Computed values

4H-SiC, vanadium-for-Si substitution adjacent to a C monovacancy, 4H polytype, charge +2, spin 1/2, on the hexagonal site of C and the quasi-cubic site of Si, about Cs symmetry, nucleus: C with 3 Si at 1.88 to 1.90 Å and 1 V at 1.93 Å, 1.93 Å from the atom with the most spin, mean of 2 alike; r2SCAN on HSE06 geometries; integrated spin magnetization in the atom's Voronoi volume -0.037 electrons